Simulation summary

Cu2PdCl4 (space group C2/m), no spin by HSEsol => calculated band gap Eg 2.26 eV
PuF4 (space group P-421c) by HSE => formation energy from the elements -3.77 eV atom⁻¹ [expt.: PuF4 (C2/c): formation enthalpy = -414.4 kcal/mol (298 K)]